Simulation summary

At the PBEsol level, the (101) surface of Y4Ag (I4/mmm) (3.5 Å film) shows a work function φ of 3.00 eV. At the BEEF-vdW level, Ti2CPb (C2/m) shows a V/N of 16.1 Å³/atom. According to PBEsol, the point defect C_{Si} in wadsleyite (magnesium orthosilicate) (site fraction 1/8) has an energy of substitution of 5.98 eV. According to LDA, the neutral point defect Va_{Te} in rhombohedral Y₈CTe₃S₃ (R3̄m) (30 atoms per supercell, pure elements as reference) (remark: doubtful: it includes the strain energy of another functional's geometry) has a formation enthalpy of 4.06 eV. According to SevenNet-l3i5 (machine-learned potential), the neutral point defect Fe_{P} in filled skutterudite ThFe₄P₁₂ (34 atoms per supercell, pure elements as reference) has a formation enthalpy of 1.09 eV. According to PET-OMat-S (machine-learned potential), Nb4Mo2Si3Ge (Amm2) has a ΔE_f of -0.48 eV/atom. At the LDA level, monoclinic FeIr₅ (Cm) shows a magnetization M of 0.45 μ_B/atom. At the r2SCAN level, orthorhombic WPt (Amm2) shows a density of states within about 0.4 eV of the Fermi energy of 0.550 states/eV per atom. At the HSE06 level, a neutral Sr vacancy in Sr2Zn4AlGe3 (P-4m2) (30-atom cell, from the pure elements) (remark: doubtful: it includes the strain energy of another functional's geometry) shows a formation enthalpy of 3.00 eV. According to LDA, monoclinic CaC₂N₂S₂ (C2/c) has a calculated VBM–CBM gap of 3.26 eV. At the MACE-MPA-0 (machine-learned potential) level, hexagonal Cr₄ZnC₂P (P6̄m2) shows a V/N of 10.8 Å³/atom. At the MACE-MPA-0 (machine-learned potential) level, monoclinic Cu₂GeO₃ (Cc) shows a bulk modulus B_0 of 66 GPa. According to PBEsol, the neutral point defect Va_{Pd} in rhombohedral PtPd₃Ga₄ (R3) (32 atoms per supercell, pure elements as reference) has a formation enthalpy of 1.67 eV. At the HSE06 level, tetragonal Ti₂Co (I4/mmm) shows a magnetization M of 0.18 μ_B/atom. According to PET-OMat-S (machine-learned potential), Co substituting for Ni in Heusler LiNi2Ge (Fm-3m) (1 in 16) has an energy of substitution of 0.29 eV. According to PET-MAD-S 1.6+D3(BJ) (machine-learned potential), monoclinic LiCdI₃ (C2/m) (remark: without LO-TO splitting) has a highest Γ-point phonon frequency of 268 cm-1. According to SG4, a (1 0 0) slab of orthorhombic BaSrSi (Pnma) (d_slab = 16.8 Å) has a conduction band minimum below the vacuum level of 1.60 eV. According to HSE06, a (112̄0) slab of WC-type hafnium monosulfide (P6̄m2) (d_slab = 8.4 Å) has a calculated VBM–CBM gap of 0.00 eV. At the BEEF-vdW level, orthorhombic NiCu₃ (Pmmn) (remark: doubtful: it includes the strain energy of another functional's geometry) shows a ΔE_f of 0.04 eV/atom. At the LDA level, tetragonal Mg₂ScCu (P4mm) shows a density of states within about 0.4 eV of the Fermi energy of 0.703 states/eV per atom. According to MEAM (force field), a (1 1 0) slab of tetragonal MnFe₃ (P4/mmm) (d_slab = 7.8 Å) has a surface energy σ of 2.08 J m-2. According to PET-OMat-S (machine-learned potential), the point defect Cl_{S} (site 4 of 4) in hexagonal V₂TaMoS₈ (P6̄m2) (site fraction 1/24) (remark: doubtful: it includes the strain energy of another functional's geometry) has an energy of substitution of -0.77 eV. According to PBEsol, a (112̄0) slab of rhombohedral ordered Hf₀.₅Ti₀.₅N (R3̄m) (d_slab = 7.7 Å) has a density of states within about 0.2 eV of the Fermi energy of 0.539 states/eV per atom. According to HSE06, a (001) film of La2Rh2Zn (about 12 Å thick (on the ordered crystal's own axes)) has a work function φ of 3.38 eV. At the r2SCAN level, rhombohedral Bi₁₀Te₃ (R3̄m) shows a density of states within about 0.4 eV of the Fermi energy of 0.148 states/eV per atom. According to PBEsol+DMFT, XA-type Fe₂CoSi has a largest persistent d-electron local moment in the paramagnet of 2.435 μB and a maximum instantaneous local moment of a d shell of 2.672 μB. According to revTPSS, orthorhombic Zn₄InPbSi₂As₈ (Amm2) has a density of states within about 0.4 eV of the Fermi energy of 0.306 states/eV per atom. According to r2SCAN, Al substituting for Zn in Au7Zn (Fm-3m) (1 in 4) has an energy of substitution of -0.22 eV. According to PBEsol, the neutral point defect Va_{Se} in rhombohedral CaLaAsSe (R3m) (28 atoms per supercell, pure elements as reference) has a formation enthalpy of 4.30 eV. According to r²SCAN+rVV10, monoclinic TiGe₃O₈ (P2/m) has a calculated widest DOS gap near the Fermi level E_F of 1.871 eV and a calculated gap between the highest occupied and lowest unoccupied levels of 1.871 eV. Measurements on TaB2 (P6/mmm) find a work function of 4.09 eV (298 K). At the HSE06 level, the (10-11) surface of AlB2-type TaB2 (P6/mmm) (8.3 Å film) shows a work function φ of 4.31 eV. At the HSE06 level, the neutral point defect Al_{As} in trigonal Ti₆AlAs₂ (P31m) (calculated in a cell of 27 atoms) shows a density of states within about 0.4 eV of the Fermi energy of 0.475 states/eV per atom.